Computed values

Within r²SCAN+rVV10//rev-vdW-DF2, the reaction 2 AlH3(N(CH3)3)(g) + MoO2Cl2(g) → Mo(s) + 2 AlCl(g) + N(CH3)3(g) + HCN(g) + 2 CO(g) + 7 H2(g) (remark: this method missed its lab check, putting depositions too far uphill) is found to have an electronic energy of reaction of 8.69 eV, a thermodynamic driving force as ΔG of reaction at 200 °C, each gas at 1 bar of 1.11 eV, a thermodynamic driving force as ΔG of reaction at 300 °C, each gas at 1 bar of -0.22 eV and a thermodynamic driving force as ΔG of reaction at 400 °C, each gas at 1 bar of -1.57 eV. Within r²SCAN+rVV10//rev-vdW-DF2, the reaction 1/2 [RuCl4]2(g) → Ru(s) + 2 Cl2(g) (remark: this method missed its lab check, putting depositions too far uphill) is found to have an electronic energy of reaction of 2.62 eV, a thermodynamic driving force as ΔG of reaction at 200 °C, each gas at 1 bar of 1.67 eV, a thermodynamic driving force as ΔG of reaction at 300 °C, each gas at 1 bar of 1.49 eV and a thermodynamic driving force as ΔG of reaction at 400 °C, each gas at 1 bar of 1.31 eV.